First-principles data

Calculations on a 2D slab of TaS2 (-2.4% equibiaxial in-plane strain) with PBEsol yield a mean nearest-neighbour distance of 2.442 Å, an out-of-plane distance between the outermost atoms of 3.169 Å, a minimum distance from S to its nearest neighbors of 2.442 Å and a first-shell S bond distance (max.) of 2.442 Å. Calculations on MoPtNiAl3 (space group Amm2) (on the lattice of CoPtNiAl3) with r²SCAN yield a mean nearest-neighbour distance of 2.485 Å and a ⟨d_NN⟩ (Mo site, 8-fold coordination) of 2.562 Å. Calculations on monoclinic NiCo2Li3O6 (space group No. 12) (+1.6% equibiaxial strain in (001), other strain components zero) with PBEsol yield a mean nearest-neighbour distance of 1.944 Å, a minimum distance from Li to its nearest neighbors of 2.022 Å and a first-shell Li bond distance (max.) of 2.294 Å. Calculations on NbWTe4 (space group P-6m2) (-3% uniaxial strain along [11-20], other dimensions held) with rev-vdW-DF2 yield a mean nearest-neighbour distance of 2.756 Å, a minimum distance from Nb to its nearest neighbors of 2.781 Å and a first-shell Nb bond distance (max.) of 2.794 Å. With r²SCAN, we obtain for a sheet of TiS2 a mean nearest-neighbour distance of 2.425 Å, an out-of-plane distance between the outermost atoms of 2.809 Å, a length of lattice vector a of 3.425 Å and a ⟨d_NN⟩ (Ti site, 6-fold coordination) of 2.425 Å. Calculations on a sheet of LaYTe6 (+0.75% biaxial strain in its plane) with PBEsol yield a mean nearest-neighbour distance of 3.138 Å, an out-of-plane distance between the outermost atoms of 9.180 Å, a minimum distance from Y to its nearest neighbors of 3.181 Å and a first-shell Y bond distance (max.) of 3.279 Å. Calculations on rhombohedral AlGa2LuO6 (space group No. 146) (in the unit cell of ScGa2AlO6) with PBE yield a mean nearest-neighbour distance of 1.935 Å and a ⟨d_NN⟩ (Lu site, 6-fold coordination) of 2.204 Å. With PBE, we obtain for hexagonal BiCd2 (space group No. 191) (in the unit cell of In2Bi) a mean nearest-neighbour distance of 3.255 Å and a ⟨d_NN⟩ (Cd site, 11-fold coordination) of 3.462 Å. With r²SCAN, we obtain for corundum-type In2O3 (shear strain of +3% between the [1-100] and [0001] directions) a mean nearest-neighbour distance of 2.123 Å, a minimum distance from In to its nearest neighbors of 2.119 Å and a first-shell In bond distance (max.) of 2.287 Å. Calculations on rhombohedral MnCuS2 (space group No. 166) (in the unit cell of CuMnSe2) with PBE yield a mean nearest-neighbour distance of 2.613 Å and a ⟨d_NN⟩ (S site, 6-fold coordination) of 2.626 Å. With PBEsol, we obtain for monoclinic Cr3Nb2Ti3N8 (space group No. 6) (+3.6% equibiaxial strain in (010), other strain components zero) a mean nearest-neighbour distance of 2.094 Å, a minimum distance from Ti to its nearest neighbors of 2.048 Å and a first-shell Ti bond distance (max.) of 2.277 Å. With r²SCAN+rVV10, we obtain for orthorhombic ordered CdS0.5Se0.5 (space group No. 31) (in the unit cell of Sn2SSe) a mean nearest-neighbour distance of 2.642 Å and a ⟨d_NN⟩ (Cd site, 3-fold coordination) of 2.689 Å. Calculations on tetragonal Cu5Ag2Mn3 (space group No. 123) (in the unit cell of Mn3Ag2Zn5) with PBEsol yield a mean nearest-neighbour distance of 2.634 Å and a ⟨d_NN⟩ (Cu site, 12-fold coordination) of 2.691 Å. Calculations on rhombohedral Sr2NBr (space group No. 166) (in the unit cell of Ba2NBr) with PBEsol yield a mean nearest-neighbour distance of 2.926 Å and a ⟨d_NN⟩ (Sr site, 3-fold coordination) of 2.736 Å. Calculations on InAlPSb (space group Pmm2) (+4.5% shear strain between [010] and [100]) with PBE yield a mean nearest-neighbour distance of 2.548 Å, a minimum distance from Sb to its nearest neighbors of 2.655 Å and a first-shell Sb bond distance (max.) of 2.790 Å. With LDA, we obtain for orthorhombic CoCu3 (space group No. 65) (in the unit cell of Fe3Co) a mean nearest-neighbour distance of 2.379 Å and a ⟨d_NN⟩ (Cu site, 8-fold coordination) of 2.385 Å.